{"formula": "YRu2Zn2C", "sg": "P4/mmm, no. 123", "xc": "PBEsol", "elastic stiffness coefficient c33 [GPa]": 240.9, "elastic stiffness coefficient c44 [GPa]": 64.64, "Poisson's ratio (Voigt–Reuss–Hill average)": 0.281}
{"formula": "Sn5Ge3Si4", "sg": "Pm, no. 6", "case": "P dopant on a Sn site (site 5 of 5), 1 of 10 replaced", "xc": "PBEsol", "density of states within about 0.4 eV of the Fermi energy [states/eV per atom]": 0.191}
{"formula": "In4HgTe3", "sg": "P2/c, no. 13", "xc": "LDA", "density of states within about 0.4 eV of the Fermi energy [states/eV per atom]": 0.385}
{"formula": "CaCu2P2", "sg": "I4/mmm, no. 139", "case": "neutral Ca vacancy, 25 atoms per supercell, pure elements as reference", "xc": "N12", "defect formation enthalpy ΔH_f [eV]": 2.0}